compound & space group & system & theory & remark & result \\
\hline
Si$_{2}$N$_{2}$O & - & O recoil, sinoite structure, axes c < b < a, bonded to 2 Si, 200-atom cell at 0 K, kicked along [0.31 -1 -0.4], 80° from pointing at a bonded neighbour, on a line that passes 0.8 Å from the N atom 4.1 Å ahead & r2SCAN molecular dynamics & this method missed its lab check in oxides; from the kinematics of one head-on collision with a free atom & E$_{min}$ of H ions to transfer E$_{d}$ (any surviving defect) 56.0 eV; E$_{min}$ of He ions to transfer E$_{d}$ (any surviving defect) 19.5 eV; E$_{min}$ of B ions to transfer E$_{d}$ (any surviving defect) 13.0 eV; E$_{min}$ of F ions to transfer E$_{d}$ (any surviving defect) 12.6 eV; E$_{min}$ of Ar ions to transfer E$_{d}$ (any surviving defect) 15.3 eV; E$_{min}$ of As ions to transfer E$_{d}$ (any surviving defect) 21.6 eV \\
unsupported (001) nanosheet comprising 6 cationic layers of m-ZrO$_{2}$ (P21/c) & - & with 1 × (O added as a peroxide) on each face per 27 Å² cell & r2SCAN+rVV10 & the same calculation in HSE06 missed its lab check; the k-mesh can miss a band edge & ionisation energy from the bulk band edge (mean of both faces) 7.55 eV \\
fcc Al & - & cadmium on a lattice site & PBEsol & this method missed its lab check & isotropic elastic dipole (positive for lattice expansion) 3.1 eV \\
the gas-phase reaction Pd(CO)3 → Pd(CO)2 + CO & - & - & PBE0-D3(BJ) & - & R(Pd-C_LG) in the reactant, LG = leaving group 1.966 Å; total Wiberg-Mayer bond index to the leaving ligand 0.64; relaxed bond force constant k$_{relaxed}$ for the bond that dissociates 166 N/m; atoms-in-molecules (AIM) charge on the leaving ligand in the reactant -0.09 e; electronic dissociation energy to unrelaxed fragments 124 kJ/mol \\
glassy InGaZnO$_{4}$ & - & In atom (with a share of the trapped electrons; neighbours O at 2.10, 2.21, 2.34 and 2.41 Å; nearest metal In at 2.98 Å; 2.09 Å from the defect) at an O vacancy holding one H (charge -1; as H on metal; the missing O was bonded to 2 Ga and 1 Zn; nearest metals In at 2.0 Å, In at 2.1 Å, In at 2.4 Å, Ga at 2.8 Å and Ga at 3.5 Å) & r2SCAN ΔSCF & not checked against measurements; a learned potential made the glass; it may ionize in a larger cell; metals trap two of the electrons, and in HSE06 such forms are almost never as stable as charge +1; without the cell's charged background, about 0.2 eV higher per unit of positive charge & In 3d XPS binding energy shift vs. the mean over In atoms in the defect-free film -0.85 eV \\
orthorhombic NiSi & Pnma, no. 62 & silicon-site aluminum & RPBE & not checked against measurements & ΔE$_{f}$ relative to the most stable Al site (Ni-rich limit set by E$_{f}$ = 0 for a native defect) 0.00 eV; ΔE$_{f}$ relative to the most stable Al site (Si-rich limit set by E$_{f}$ = 0 for a native defect) 0.43 eV; defect formation energy relative to the lowest-energy Al site, with chemical potentials halfway between their extremes 0.00 eV \\
gas-phase reaction Ta(SiMe3)F4 → TaF4 + SiMe3 & - & - & ωB97M(2)//PBE0-D3(BJ) & not checked against measurements & BDE_298 247.9 kJ/mol \\
wurtzite AlN & P63mc & Ge migration by the vacancy mechanism, path: the lowest for long-range travel within one plane, on Al's site, paired with a vacancy of Al, charge -2 & PBEsol & a rival form or path lies close; not checked against measurements & lowest eigenvalue of the saddle-point elastic dipole tensor relative to the orientation-averaged ground state (positive for lattice expansion) -12.4 eV; intermediate principal value of the saddle-point elastic dipole tensor relative to the orientation-averaged ground state (positive = expansive) 0.1 eV; maximum eigenvalue of the elastic dipole difference P$_{saddle}$ − ⟨P$_{gs}$⟩, with ⟨ ⟩ the average over orientations (positive = expansive) 5.1 eV \\
bare monoclinic WO$_{3}$(001) substrate & - & ordered monolayer of the alcohol C8H18O (R-OH → RO* + H*, R = octyl, H* on a surface anion) & r2SCAN+rVV10 on rev-vdW-DF2 geometries & not checked against measurements; a small difference, which magnifies errors; at one density or more, protons moved, so the layer isn't quite the equation's product & incremental reaction energy per added molecule (1.84 → 3.69 nm⁻², negative if exothermic) -1.9 eV \\
clean Cu(111) surface & - & Mo atom (bonded to 6 F) of intact adsorbed MoF6, coverage 1.14 per nm² & PBEsol ΔSCF on r2SCAN+rVV10 geometries & its lab check passed, but had no case like this; its calibration, in a metal, may not carry over; about the mean of a spin-split line; less sure for a transition metal in a compound & Mo 3d5/2 core-level binding energy relative to E$_{F}$ (calibrated against one experimental peak) 229.99 eV \\
bare W(110) surface & - & ordered monolayer of the phosphonic acid C10H6F17O3P (R-PO(OH)2 → RPO3* + H2, R = 1H,1H,2H,2H-perfluorodecyl), 2.83 molecules per nm², 1 per cell & BEEF-vdW on rev-vdW-DF2 geometries & this kind of calculation missed its lab check; such changes were mostly too negative & WF shift vs. uncoated substrate -0.62 eV \\
β-Si$_{3}$N$_{4}$ & P6$_{3}$/m, no. 176 & silicon-site phosphorus neighboring a nitrogen-site vacancy, charge -1, spin 1/2, on the N site with 3 Si at a mean 1.74 Å, about C1 symmetry, nucleus: Si with 4 N at 1.73 to 1.74 Å, 3.14 Å from the atom with the most spin & DD-PBE0 on HSE06 geometries & this charge is never the stable one & spin-up minus spin-down electron count in the atom's Voronoi cell 0.009 electrons \\